r2SCAN+rVV10 gives the etch reaction InF3(s) + 2 iPrOH(g) → InF(OiPr)2(g) + 2 HF(g) of InF3 bulk (R-3c) an overall reaction energy per atom removed of 4.08 eV.
transition-state theory on HSE06//r2SCAN+rVV10 with r2SCAN+rVV10's prefactor predicts that a single Al adatom on bare rutile TiO2(110) (remark: the same calculation in r2SCAN+rVV10 missed its lab check on barriers; the adatom is metastable, as it's lower once it enters or rearranges the surface; the program warned about an electronic state; may depend on the cell and k-mesh; depends on the slab's thickness) has a rate per path of hopping in the easiest direction (25 °C) of 1.7e+10 s⁻¹, a rate per path of hopping in the easiest direction (100 °C) of 9.4e+10 s⁻¹, a rate per path of hopping in the easiest direction (250 °C) of 6.9e+11 s⁻¹ and a rate per path of hopping in the easiest direction (400 °C) of 2.1e+12 s⁻¹.
DFT-r2SCAN gives an O atom (of a hydroxyl; neighbours Ga at 1.97 Å (which has 4 O), In at 2.16 Å (5 O), Zn at 2.35 Å (5 O); H at 0.994 Å; 0.99 Å from the defect) at interstitial H (charge +1; as a hydroxyl; nearest metals Ga at 2.3 Å, In at 2.5 Å, Ga at 2.8 Å, In at 2.9 Å and Zn at 3.0 Å) in amorphous InGaZnO_x (In/Ga/Zn molar ratio 5/1/3) (remark: not checked against measurements; a learned potential made the glass; includes a lasting rearrangement of the glass; without the cell's charged background, about 0.2 eV higher per unit of positive charge; with the core hole its sign may differ) an initial-state O 1s binding-energy shift (relative to its element's mean in the defect-free film) of 1.07 eV and an initial-state O 1s binding-energy shift (relative to the same atom without the defect) of 0.81 eV.
PBEsol on rescaled r2SCAN geometries predicts that an isolated 1.23 nm thick (100) slab of Ni2Si (No. 62) (30 atomic layers, both faces Ni-terminated and cut 0.63 Å above the next Ni layer) (remark: this method missed its lab check on elements' work functions) has a work function of 4.85 eV.
HSE06 on r2SCAN geometries gives a Ga atom (neighbours O at 1.82, 1.86 and 1.87 Å; nearest metal Zn at 2.97 Å; 1.9 Å from the defect) with the most spin in its sphere at an O vacancy holding one H (charge 0; as H on metal; the missing O was bonded to 1 In, 2 Ga and 1 Zn; nearest metals Ga at 1.9 Å, Zn at 2.1 Å, Ga at 2.5 Å, In at 2.7 Å and Ga at 3.3 Å) in amorphous In-Ga-Zn oxide (In:Ga:Zn = 2:3:1) (remark: not checked against measurements; a learned potential made the glass; it may ionize in a larger cell; this method's Ga and In couplings were 30 to 70% too small in two measured radicals; the isotropic part lacks core polarization; this form is never the stable one in HSE06) an isotropic ⁶⁹Ga hyperfine coupling of 1600 MHz, a principal ⁶⁹Ga hyperfine value (smallest in size) of 1548 MHz, a principal ⁶⁹Ga hyperfine value (middle in size) of 1552 MHz and a principal ⁶⁹Ga hyperfine value (largest in size) of 1698 MHz.
B3LYP-D4/C-PCM predicts that the intermediate in the aqueous cleavage of the Si-O bond of Si(OH)2-O in the ring Si(OH)2O(SiH2O)2 (a cluster model of strained SiO2) by H2F3⁻ (3 further explicit waters, etchant at 1 mol/L, associative path; at this point: adduct) has a Si-O distance (bond to the leaving group) of 1.689 Å, a Si-F distance (new bond) of 1.737 Å and an angle between the new bond and the bond to the leaving group of 88 degrees.
spin-polarized r2SCAN+rVV10 on geometries relaxed without spin predicts that the RuO2/o-Hf0.5Zr0.5O2/RuO2 stack in short circuit ((001)-oriented Pca2_1 film, O-terminated (100) electrodes) (8 cation planes thick, ordered alloy, rutile RuO2 strained to fit the film, abrupt single-domain model, polarization counted from cubic fluorite, with 1/2 N added for each outermost cation at its top interface, polarized away from the top interface) (remark: the same calculation in HSE06 missed its lab check; sensitive to spin) has an electron barrier (interface that the polarization points away from) of 3.39 eV, an electron barrier (interface that the polarization points toward) of 1.94 eV, a hole barrier (interface that the polarization points away from) of 1.20 eV and a hole barrier (interface that the polarization points toward) of 2.65 eV.
DFT-r2SCAN predicts that a Ga atom (bonded to 5 O; 3.66 Å from the defect) at interstitial H (charge -1; as H on metal; nearest metals Ga at 1.6 Å, Ga at 2.0 Å, Ga at 2.5 Å, Ga at 3.1 Å and Zn at 3.4 Å) in amorphous Ga-Zn-O with Ga:Zn = 2:1 (remark: not checked against measurements; a learned potential made the glass; usually not the lowest form at this charge; without the cell's charged background, about 0.2 eV higher per unit of positive charge; with the core hole its sign may differ) has an initial-state Ga 1s binding-energy shift (relative to its element's mean in the defect-free film) of 0.01 eV and an initial-state Ga 1s binding-energy shift (relative to the same atom without the defect) of -0.06 eV.
DFT-r2SCAN predicts that Ca diffusion by exchange with a vacancy in RuSi (No. 221) (on Si's site, paired with a vacancy of Si) has a Bader charge of Ca (in the lowest state) of 1.11 e, a magnetic moment of Ca (in the lowest state) of 0 μB, a relaxation volume (in the lowest state) of 2.3 Å³, a shortest Ca-Ru distance (in the lowest state) of 2.65 Å and a shortest Ca-Si distance (in the lowest state) of 2.90 Å.
DD-RSH-CAM predicts that a Re dopant on a Cd site (Re_Cd) in hexagonal CdS has a zero phonon line (electron capture at charge +2) of 1.56 eV, a relaxation energy (electron capture at charge +2) of 0.32 eV, a mean phonon energy (electron capture at charge +2) of 36 meV, a lower bound on the Huang Rhys factor (electron capture at charge +2) of 9.0, a classical barrier to nonradiative capture (electron capture at charge +2) of 1.21 eV and an emission peak if radiative (electron capture at charge +2) of 1.24 eV.
HISS gives an Au dopant on a Sn site (Au_Sn) in rutile SnO2 (net spin 0 μB at charge +1 and 1 μB at charge 0) (remark: such barriers missed their lab check, and real ones can be far lower) a Marcus capture barrier (electron capture at charge +1) of 0.03 eV, a classical capture barrier from the configuration-coordinate curves (hole capture at charge 0) of 0.26 eV and a Marcus capture barrier (hole capture at charge 0) of 0.21 eV.
PBEsol on r2SCAN geometries predicts that an interstitial Ga atom (Ga_i) in TiSi (No. 62) (remark: not checked against measurements; it pushes an atom of Si off its site) has a solution energy (against bulk Ga) of 3.99 eV.
RPBE ΔSCF on r2SCAN+rVV10 geometries gives a Cl atom (bonded to W, and to 2 Rh of the surface; Cl-W 2.59 Å, Cl-surface Rh 2.49 to 2.52 Å) of intact adsorbed WOCl4 on adsorbate-free Rh(111) (coverage 1.01 per nm²) (remark: not checked against measurements; partly dissociated, with a bond stretched by over 18%; at best metastable, as a reacted form is lower) a core-level Cl 2p3/2 binding-energy shift (relative to Cl bonded to W in gaseous WOCl4, after adding the adsorbate-free surface's work function) of -2.13 eV.
DFT-HSE06 gives N_O point defect close to the interface of amorphous Al2O3 on amorphous In3GaZn2O8 (0.1 Å into the amorphous In3GaZn2O8 from interface 1, at a site bonded to 1 Al + 1 Ga + 1 In) (remark: one site in one model; the glass itself may hold the carrier; includes a wider rearrangement of the stack; not converged with the cell's size; an unsure charge correction; its depth differs with its charge; this method missed its lab check) a transition level above valence band of amorphous In3GaZn2O8 (+4/+3) of 1.96 eV, a transition level below conduction band of amorphous In3GaZn2O8 (+4/+3) of 0.30 eV, a transition level above valence band of amorphous Al2O3 (+4/+3) of 1.79 eV and a transition level below conduction band of amorphous Al2O3 (+4/+3) of 3.65 eV.
harmonic transition-state theory on RPBE//rev-vdW-DF2 predicts that the reaction Sc(MeCp)3* + H* → Sc(MeCp)2* + MeCpH* on Al/Sc-terminated Al3Sc(111) precovered with 6.9 H per nm² (2.03 nm² cell, MeCpH: 1-methylcyclopentadiene) (remark: the surface itself rearranges; the layer rearranges into a higher form than its reference, and a lower one may exist; the search may have missed a lower arrangement of the layer; the path may rise further; the barrier may be too low, as DFT didn't follow the whole path; only an estimate, as no saddle converged; may be too fast, as any rise to the separated fragments isn't counted) has a log10 of the forward rate constant in s⁻¹ (200 °C, per site at unit coverages) of -2.4, a log10 of the forward rate constant in s⁻¹ (300 °C, per site at unit coverages) of 0.4 and a log10 of the forward rate constant in s⁻¹ (400 °C, per site at unit coverages) of 2.4.
DFT-PBEsol gives layered hexagonal phase of AlN containing strontium at 4.17% and hafnium at 4.17% of the cation sites, constrained to stay flat (stress-free, one quasi-random Al44Sr2Hf2N48 cell) (remark: not checked against measurements) a lattice constant a of 3.357 Å and a lattice constant c of 4.239 Å.
DFT-r2SCAN predicts that interstitial H in amorphous In-Sn-Zn oxide (In:Sn:Zn = 3:1:2) (145-atom sample no. 6) (remark: a learned potential made the glass; not checked against measurements) has a mean energy over all O sites, relative to the most stable form found (charge +1) of 0.69 eV and a standard deviation of the energy over all O sites (charge +1) of 0.32 eV.
DFT-r2SCAN predicts that an interstitial Sb atom (Sb_i) in ZrC (No. 225) (remark: not checked against measurements; it pushes an atom of C off its site) has a solution energy (against bulk Sb) of 8.14 eV.
r2SCAN+rVV10 on rev-vdW-DF2 geometries gives an ordered monolayer of the phosphonic acid C18H39O3P (R-PO(OH)2 → RPO3H* + H*, R = octadecyl, H* on a surface anion) on pristine (0001) surface of hexagonal La2O3 (4.99 molecules per nm², 2 per cell) (remark: this kind of calculation missed its lab check; such changes were mostly too negative; protons moved, so the layer isn't quite the equation's product; includes a rearrangement of the surface) a change in work function on coating (the step in the vacuum level, with no band bending) of 0.31 eV.
DFT-r2SCAN predicts that an Ir atom inserted into amorphous In2O3 (charge -1, mean over cells) (remark: a learned potential made the glass) has a Bader charge of Ir (at the start of migration) of 0.47 e, a net spin moment (at the start of migration) of 0.0 μB, a distance from Ir to its nearest atom (at the start of migration) of 2.00 Å and a strain energy of the glass (at the start of migration) of 2.37 eV.
rev-vdW-DF2 gives N2H4 coadsorbed with acac on Mo(110) (acac preadsorbed at 2.3 nm⁻²) (1.75 nm² cell, acac: acetylacetonate) (remark: this method missed its lab check on clean surfaces; the layer has a lower arrangement that the search missed; the clean surface's cell may differ in width) a change in adsorption energy from the clean surface (positive if weaker) of -0.02 eV.
rev-vdW-DF2 predicts that the splitting of surface-bound SiH4 into adsorbed SiH3 and one hydrogen adatom on the silicon-terminated (112) face of tetragonal MoSi2 precovered with 6.5 bromine atoms per square nanometer (1.24 nm² cell) (remark: this method missed its lab check on clean surfaces' barriers; the surface itself rearranges; the layer has a lower arrangement that the search missed; the layer rearranges into a higher form than its reference, and a lower one may exist) has an activation barrier from the adsorbed reactant of 0.57 eV.
DD-PBE0 on HSE06 geometries gives the Ca–vacancy complex (Ca_Al–V_N) in w-AlN (charge -1, spin 1/2, about C1 symmetry) a net spin on all the Al atoms of 0.61 electrons, a net spin on all the Ca atoms of 0.14 electrons and a net spin on all the N atoms of 0.25 electrons.
r2SCAN+rVV10 gives germanium-doped wurtzite ZnO (4.17% of the cation sites) with 4.17% compensating cation vacancies (stress-free, one quasi-random Zn44Ge2O48 cell) a mean internal parameter u of 0.3814.